Formula  Space group  Case  Method  Surface oxygen vacancy formation energy [eV]
V4O7  P-1  element: O, face: (0 1 1)  r2SCAN+U  3.70
orthorhombic yttrium orthoferrite  -  element: O  r2SCAN+U  2.74
calcium pyrovanadate  C2/m  -  r2SCAN+U  4.66
zinc tungstate  P2/c  element: O, face: (0 1 0)  r2SCAN+U  4.83
GdK2O8RbV2  P-3m1  -  r2SCAN+U  4.58
CaO9V4  P4/n  -  r2SCAN  5.16
O4Ti2V  C2/m  element: O  r2SCAN+U  6.06
FeMoO7V  P-1  -  r2SCAN+U  2.87
AgBO4Zn2  P21/c  element: O  r2SCAN  3.04
Mg3V2O8  Cmce  -  r2SCAN  3.90
Bi6O20SrV4  P-1  element: O, face: (-2 1 1)  r2SCAN+U  3.27
yttrium molybdate  Pba2  -  r2SCAN+U  3.62
2H-barium nickelate  P63/mmc  -  r2SCAN+U  1.45
CdK2O2  Pbcn  -  r2SCAN  3.20
johachidolite AlB3CaO7  -  -  r2SCAN  6.58
Rb2VO3  Cmcm  -  r2SCAN+U  5.25